With r2SCAN+rVV10, we obtain for TeS2O8 (space group #12) a ΔE(VB1–VB2) of 0.38 eV. With r2SCAN+rVV10, we obtain for C10H10F4N3NbO (space group #9) a ΔE(VB1–VB2) of 0.00 eV. Calculations on C4H11Br2N (space group #62) with r2SCAN+rVV10 yield a ΔE(VB1–VB2) of 0.00 eV. Calculations on MgNb2O4 (space group #57) with r²SCAN yield a ΔE(VB1–VB2) of 0.49 eV. With r2SCAN+rVV10, we obtain for SrYAuTe2Se (space group Cmcm) a ΔE(VB1–VB2) of 0.08 eV. With r2SCAN+rVV10, we obtain for C3H10NI (space group P21/m) a ΔE(VB1–VB2) of 0.00 eV. With r2SCAN+rVV10, we obtain for V3O6(AsO4) (space group P-4m2) a ΔE(VB1–VB2) of 0.86 eV. With r²SCAN, we obtain for RbOH (rubidium hydroxide) (space group #11) a ΔE(VB1–VB2) of 0.06 eV. Calculations on BaHo2PdO5 (space group #127) with r²SCAN yield a ΔE(VB1–VB2) of 0.00 eV. Calculations on C24H34N4O6 (space group P-1) with r2SCAN+rVV10 yield a ΔE(VB1–VB2) of 0.02 eV. With r²SCAN, we obtain for barite-type cesium perchlorate a ΔE(VB1–VB2) of 0.00 eV. With r²SCAN, we obtain for RbNTeO3F4 (space group #2) a ΔE(VB1–VB2) of 0.00 eV. With r2SCAN+rVV10, we obtain for Rb6Ba4Cu12Se13 (space group Im-3) a ΔE(VB1–VB2) of 0.00 eV. With r²SCAN, we obtain for Na2CeP2 (space group P-3m1) a ΔE(VB1–VB2) of 0.00 eV. With r²SCAN, we obtain for Li2SrSe2 (space group P-3m1) a ΔE(VB1–VB2) of 0.00 eV. With r²SCAN, we obtain for Bi2MoO6 (space group #121) a ΔE(VB1–VB2) of 0.02 eV. With r²SCAN, we obtain for Li2BaSbH (space group #63) a ΔE(VB1–VB2) of 0.27 eV. Calculations on Cd3In2S6 (space group #146) with r2SCAN+rVV10 yield a ΔE(VB1–VB2) of 0.00 eV. With r2SCAN+rVV10, we obtain for Li3Tl3CdCl8 (space group #166) a ΔE(VB1–VB2) of 0.33 eV. With r²SCAN, we obtain for LaYZr2O7 (space group #74) a ΔE(VB1–VB2) of 0.00 eV. With r2SCAN+rVV10, we obtain for RbSbTe2 (space group #166) a ΔE(VB1–VB2) of 0.47 eV. Calculations on KHCO2 (potassium formate) (space group #63) with r²SCAN yield a ΔE(VB1–VB2) of 0.00 eV. Calculations on CON6 (carbonyl diazide) (space group #62) with r2SCAN+rVV10 yield a ΔE(VB1–VB2) of 0.00 eV. Calculations on AuRhS2 (space group #15) with r²SCAN yield a ΔE(VB1–VB2) of 0.53 eV.